{"formula": "Cd3Be3SeTe5", "sg": "P3m1, #156", "xc": "r²SCAN", "E_f [eV/atom]": -0.43}
{"formula": "Pd2LaMgGe2", "sg": "P-3m1, #164", "xc": "BLYP", "E_f [eV/atom]": -0.74}